crystal  symmetry  functional  formation energy [eV/atom]
Ga2Ru3Ta  P4/mmm  DFT (PBEsol)  -0.4
Zn2PtBaSi  I4mm  r2SCAN meta-GGA  -0.5
AuAsSe4  P-1  PET-OMat-S+D3(BJ) (machine-learned potential)  0.1
CaMg3PAsI2  Pm  DFT (PBEsol)  -1.0